We ran r²SCAN on the (100) surface of NbWO4 (Cmmm) (14.0 Å film) and found that its vacuum work function is 4.88 eV.

When a (100) slab of Hf4AuCu (No. 12) (11.4 Å thick film) is calculated with PET-OMAD-S (machine-learned potential), the E_surf is 2.42 J/m2.

When a (110) slab of clausthalite (lead selenide) (4.4 Å thick film) is calculated with HSE06, the electron affinity is 3.05 eV. Measurements on PbSe (Fm-3m) find an electron affinity of 4.2 eV.

We ran rev-vdW-DF2 on SrNbO3 (No. 12) and found that its electronic DOS in a window of about ±0.4 eV centered on the Fermi energy is 0.247 states/eV per atom.

When a (11-20) slab of ordered CdS0.2Te0.8 (No. 160) (9.2 Å thick film) is calculated with PBE, the E_surf is 0.17 J/m2.

When Ge3Si2C (P3m1) is calculated with PBE+D3(BJ), the electronic DOS in a window of about ±0.2 eV centered on the Fermi energy is 0.072 states/eV per atom.

We ran PBEsol on a (110) slab of zinc-blende cadmium sulfide (No. 216) (10.4 Å thick film) and found that its nearest-neighbor distance averaged over all atoms is 2.484 angstrom, its film thickness (nucleus to nucleus) is 8.570 angstrom and its closest atom–atom distance is 2.450 angstrom.

We ran PBE+D3(BJ) on cubic silver oxide (remark: doubtful: so small a gap may close between the k-points) and found that its calculated electronic band gap is 0.05 eV. Experiment gives it a band gap of 1.4 eV (direct, approximate).

We ran MACE-MPA-0 (machine-learned potential) on In4GaAlN6 (Cm) (remark: without LO-TO splitting) and found that its highest phonon wavenumber at q = 0 (without LO–TO splitting) is 631 cm⁻¹.

When a neutral vacancy on the nitrogen sublattice (next to 6 Al) in ordered Al0.75In0.25N (No. 221) (32 atoms per supercell, pure elements as reference) is calculated with PBE, the formation enthalpy is 5.36 eV.

When a two-dimensional crystal of WSTe (No. 6) (layer number N = 1) is calculated with PBE+D3(BJ), the nearest-neighbor distance averaged over all atoms is 2.541 angstrom, the geometric thickness (center to center of the outermost atoms) is 4.253 angstrom, the unit-cell edge length a is 3.279 angstrom and the length of lattice vector b is 5.792 angstrom.

When a (001) slab of selenium monosulfide (No. 123) (8.2 Å thick film) is calculated with PW91, the vacuum work function is 5.20 eV.

When a neutral vacancy on the germanium sublattice (site 11 of 11) in Ge11C (No. 156) (36-site supercell) is calculated with PW91, the electronic DOS in a window of about ±0.4 eV centered on the Fermi energy is 0.224 states/eV per atom.

We ran LDA on a two-dimensional crystal of WSSe (No. 160) (3-layer) and found that its energy of cleavage is 0.25 J/m2.

We ran PBE on a (100) slab of epsilon-Cu3Sn (No. 59) (4.3 Å thick film) (remark: doubtful: it includes the strain energy of another functional's geometry) and found that its E_surf is 1.04 J/m2.

We ran PBE on a film with its surfaces parallel to the (001) planes of molybdenum disilicide (about 8 Å thick, with arsenic in place of the outermost silicon) and found that its vacuum work function is 4.68 eV.

When a (11-20) slab of Li2GeWO6 (No. 148) (7.6 Å thick film) is calculated with HSE06@PBE, the calculated electronic band gap is 3.73 eV.

When a neutral vacancy on the titanium sublattice in MgAgAs-type TiPtGe (24 atoms per supercell, pure elements as reference) is calculated with PET-MAD-S 1.6 (machine-learned potential), the formation enthalpy is 3.42 eV.

When a (001) slab of pyrite-type osmium disulfide (No. 205) (5.7 Å thick film) is calculated with PET-OMat-S (machine-learned potential), the E_surf is 1.32 J/m2.

When a two-dimensional crystal of W3MoS6Se2 (No. 8) (2-layer) is calculated with PET-OMat-S+D3(BJ) (machine-learned potential), the energy of cleavage is 0.54 J/m2.

We ran PET-OMat-S (machine-learned potential) on Y3TlZnP4 (No. 215) and found that its volume is 30.4 Å^3/atom.

When a neutral carbon-on-germanium antisite in Si3CGe2 (No. 119) (30 atoms per supercell, pure elements as reference) is calculated with r²SCAN (remark: doubtful: it includes the strain energy of another functional's geometry), the formation enthalpy is -0.26 eV.

When TiSiO4 (Cmmm) is calculated with AM05, the conduction-band effective mass is 0.82 m0.

When ScAl4InN6 (No. 12) is calculated with SCAN, the conduction-band effective mass is 0.60 m0.